Computed values

Crystal  Space group  Case  Theory  Remark  Result
glaserite K3NaO8S2  -  neutral V_{S} defect, 28-site supercell  HSE06@PBE  -  calculated gap between the highest occupied and lowest unoccupied levels 3.216 eV; net spin magnetisation per cell 6 μ_B; maximum spin magnetic moment on a single atom 1.007 μ_B
tetragonal BiOS2Sb  P4/nmm  P_{S} defect (1-fold site), 12.5% P doping  DD-r²SCANH  doubtful  calculated gap between the highest occupied and lowest unoccupied levels 0.000 eV; net spin magnetisation per cell 0.500 μ_B; maximum spin magnetic moment on a single atom 0.120 μ_B
Ge6SSe4Te  P1  Bi substituting for Te, 1 in 4  LDA  -  calculated gap between the highest occupied and lowest unoccupied levels 0.000 eV
monoclinic AlAs3Ga4Sb2  Cm  neutral V_{As} defect (next to 1 Al and 3 Ga), 30-site supercell  OFR2  -  calculated gap between the highest occupied and lowest unoccupied levels 0.000 eV
orthorhombic Cd7S8Zn  Amm2  P_{S} defect (site 1 of 6), 1/16 substitution  DD-r²SCANH  -  calculated gap between the highest occupied and lowest unoccupied levels 0.000 eV
SiGe  P1  Ga substituting for Si (site 6 of 7), 1 in 14  GFN1-xTB (tight binding)  -  calculated gap between the highest occupied and lowest unoccupied levels 0.000 eV
orthorhombic InS  -  Nb_{In} defect, 1/16 substitution  vdW-DF-cx  doubtful: the moment doesn't fit the electron count, so bands are partly filled on this k-mesh  calculated gap between the highest occupied and lowest unoccupied levels 0.000 eV
wurtzite AsIn  P6_3mc  Ta_{In} defect, 12.5% Ta doping  HISS  -  calculated gap between the highest occupied and lowest unoccupied levels 0.402 eV; net spin magnetisation per cell 2 μ_B; maximum spin magnetic moment on a single atom 1.228 μ_B
monoclinic CdHgSSe  Cm  Bi_{S} defect (site 1 of 4), 1/8 substitution  HSE06  -  calculated gap between the highest occupied and lowest unoccupied levels 0.000 eV; net spin magnetisation per cell 1 μ_B; maximum spin magnetic moment on a single atom 0.285 μ_B
monoclinic Hg5SeTe4  Cm  Cd_{Hg} defect (site 5 of 5), 1/15 substitution  AM05  -  calculated gap between the highest occupied and lowest unoccupied levels 0.000 eV
rhombohedral AsGa7InSb7  R3m  neutral V_{Ga} defect (site 2 of 7), 48-site supercell  r²SCAN  -  calculated gap between the highest occupied and lowest unoccupied levels 0.000 eV
tetragonal MgS4SnTl2  I-42m  Sb_{Sn} defect, 1/4 substitution  DD-PBE0  -  calculated gap between the highest occupied and lowest unoccupied levels 0.727 eV; net spin magnetisation per cell 1 μ_B; maximum spin magnetic moment on a single atom 0.155 μ_B
TiSi2-type Al2Ru  -  Mn_{Ru} defect, 1/16 substitution  AM05  -  calculated gap between the highest occupied and lowest unoccupied levels 0.000 eV
monoclinic Si9Sn7  Cm  neutral V_{Sn} defect (site 5 of 7), 48-site supercell  SOGGA11  -  calculated gap between the highest occupied and lowest unoccupied levels 0.000 eV
Ag3AsS4  Pmn21  -  HISS  -  calculated gap between the highest occupied and lowest unoccupied levels 2.307 eV
In6Al2P7Sb  R3m  Sn substituting for In (site 2 of 6), 1 in 18  HSE06  -  calculated gap between the highest occupied and lowest unoccupied levels 0.000 eV